Computed values

Crystal, Symmetry, Theory, Formation energy [eV atom⁻¹]
Ti2Mn2Ir2GaAl, #21, r2SCAN meta-GGA, -0.69
Cr2BrCl3, Pm, r2SCAN+U+rVV10, -1.25